Computed values

Within PBEsol + transition-state theory with r2SCAN vibrations, an aluminum interstitial in Ni5Al3 (Cmmm, #65) (a < b setting) (remark: the same calculation in r2SCAN missed its lab check on diffusion in compounds; its lowest form is Al on Ni's site plus Ni interstitial; a lower path may exist) is found to have a log10 of the defect diffusion coefficient along the b axis in cm²/s at 300 °C of -14.8.